transition-state theory on optB88-vdW//r²SCAN+rVV10 run on methylated amorphous SiO2 (a model of SiOCH), with 2.8 Si-CH3 and 1.4 OH per nm², reaction O-H* + TaCl5 → O-TaCl4* + HCl, 1.45 nm² cell, gas at 10 Pa (remark: r2SCAN+rVV10 missed its lab check on sticking probabilities; one patch of a glass that a learned potential made; the slab may have a lower form) finished: k_B T² d ln k/dT for the reaction from the adsorbed state at 250 °C = 0.45 eV, log10(k/s⁻¹) from the adsorbed state at 250 °C = 8.4, log10 of the reverse rate constant in s⁻¹ at 250 °C = 9.5, decadic logarithm of the reaction probability per incident molecule at 250 °C = -0.6
transition-state theory on ωB97M-V//r²SCAN+rVV10 run on β-phase Si₃N₄(0001) covered by 6.0 OH and 6.0 NH per nm², reaction O-H* + Hf(MeCp)2Me2 → O-Hf(MeCp)2Me* + CH4 (Hf(MeCp)2Me2 = dimethylbis(methylcyclopentadienyl)hafnium), surface cell area 1.50 nm², p = 10 Pa (remark: r2SCAN+rVV10 missed its lab check on sticking probabilities; the slab has a lower form) finished: k_B T² d ln k/dT for the reaction from the adsorbed state at 250 °C = 0.62 eV, log10(k/s⁻¹) from the adsorbed state at 250 °C = 6.4, log10 of the reverse rate constant in s⁻¹ at 250 °C = -12.3, decadic logarithm of the reaction probability per incident molecule at 250 °C = -4.0
transition-state theory on rev-vdW-DF2//r²SCAN+rVV10 run on amorphous HfO₂ with no terminating surface groups, reaction aniline → NHPh* + H* (by N-H scission), surface cell area 1.19 nm², p = 10 Pa (remark: this method missed its lab check on sticking probabilities; one patch of a glass that a learned potential made) finished: k_B T² d ln k/dT for the reaction from the adsorbed state at 250 °C = 0.37 eV, log10(k/s⁻¹) from the adsorbed state at 250 °C = 9.5, log10 of the reverse rate constant in s⁻¹ at 250 °C = 9.8, log10(forward TOF / s⁻¹) at 250 °C, without the back reaction = 4.4
transition-state theory on rev-vdW-DF2//r²SCAN+rVV10 run on bare W(110) slab, reaction MoCp2H2 → C10H11Mo* + H* (by C-H scission; MoCp2H2 = bis(cyclopentadienyl)dihydridomolybdenum) at a full inhibitor layer of bis(dimethylamino)dimethylsilane (bound by SiMe2(NMe2)2 → SiC4H12N* + C2H6N*; 1.3 per nm²), surface cell area 1.48 nm², p = 10 Pa (remark: not checked against measurements; an unconfirmed saddle; other bonds change too; the inhibitors move aside, over an unknown barrier; the top may be a constrained point on the way into the layer; with estimated vibrations) finished: k_B T² d ln k/dT for the reaction from the adsorbed state at 250 °C = 0.95 eV, log10(k/s⁻¹) from the adsorbed state at 250 °C = 2.8, log10 of the reverse rate constant in s⁻¹ at 250 °C = 4.1, decadic logarithm of the reaction probability per incident molecule at 250 °C = -9.5
transition-state theory on rev-vdW-DF2//r²SCAN+rVV10 run on bare Ru(0001) slab, reaction Ru(tmm)(CO)3 → Ru(tmm)(CO)2* + CO* (Ru(tmm)(CO)3 = tricarbonyl(trimethylenemethane)ruthenium) at a full inhibitor layer of iodoethane (bound by EtI → C2H4* + I* + ½ H2; 2.5 per nm²), surface cell area 1.57 nm², p = 10 Pa (remark: not checked against measurements; from a constrained structure, not a true saddle; the inhibitors move aside, over an unknown barrier; the top may be a constrained point on the way into the layer; with estimated vibrations) finished: k_B T² d ln k/dT for the reaction from the adsorbed state at 250 °C = 1.18 eV, log10(k/s⁻¹) from the adsorbed state at 250 °C = 1.4, log10 of the reverse rate constant in s⁻¹ at 250 °C = -3.3, decadic logarithm of the reaction probability per incident molecule at 250 °C = -12.0
transition-state theory on optB88-vdW//r²SCAN+rVV10 run on O-covered TiN(111) (1 ML O in the sites the next N layer would occupy), 1/3 of the O carrying H, reaction O-H* + MoO2Cl2 → O-MoO2Cl* + HCl, surface cell area 0.93 nm², p = 10 Pa (remark: r2SCAN+rVV10 missed its lab check on sticking probabilities; crowded by its periodic images; the adsorbed molecule is an ion; the path was followed in a higher electronic state) finished: k_B T² d ln k/dT for the reaction from the adsorbed state at 250 °C = 0.76 eV, log10(k/s⁻¹) from the adsorbed state at 250 °C = 5.4
transition-state theory on r²SCAN+rVV10 run on amorphous Al2O3 with 7.2 OH per nm², reaction O-H* + MoO2Cl2 → O-MoO2Cl* + HCl at a full inhibitor layer of butylamine (bound by BuNH2 + OH* → C4H10N* + H2O; 3.6 per nm²), less one molecule per cell,, 1.11 nm² cell, gas at 10 Pa (remark: not checked against measurements; an unconfirmed saddle; one patch of a glass that a learned potential made; the slab has a lower form; with estimated vibrations) finished: k_B T² d ln k/dT for the reaction from the adsorbed state at 400 °C = 0.78 eV, log10(A / s⁻¹) for the reaction from the adsorbed state at 400 °C = 13.2, log10(k/s⁻¹) from the adsorbed state at 400 °C = 7.4, log10 of the reverse rate constant in s⁻¹ at 400 °C = 8.5, decadic logarithm of the reaction probability per incident molecule at 400 °C = -0.6